DFT results

Formula & Case & Functional & N–Cu bond length to the surface [Å] & Height along the surface normal, measured from the adsorbate-free slab's topmost heavy atom [Å] \\
\hline
bare Cu(111) & N atom (bonded to 3 Cu of the surface) of adsorbed atomic N, coverage 1.14 per nm² & r2SCAN+rVV10 & 1.82 & 1.1 \\